Computed values

With LDA, we obtain for SnSi5 (#119) (remark: doubtful: it includes the strain energy of another functional's geometry) a ΔEf of 0.09 eV/atom.

With r2SCAN, we obtain for NbIrCuPt (#47) a ΔEf of -0.37 eV/atom.

With HSE06, we obtain for TaAu3 (P-6m2) (remark: doubtful: it includes the strain energy of another functional's geometry) a ΔEf of 0.01 eV/atom.

Calculations on ordered Cd0.6Mg0.4S0.2Se0.8 (#160) with PBEsol yield a ΔEf of -0.84 eV/atom.

With vdW-DF-C09, we obtain for Mo6PtAg (Pm-3) (remark: doubtful: it includes the strain energy of another functional's geometry) a ΔEf of 0.13 eV/atom.

Calculations on Be2PbSiP4 (#82) with PBEsol yield a ΔEf of -0.18 eV/atom.

With LDA, we obtain for Sr2AgAs (#225) (remark: doubtful: it includes the strain energy of another functional's geometry) a ΔEf of -0.73 eV/atom.

With WC, we obtain for KIBr2 (#194) a ΔEf of -1.09 eV/atom.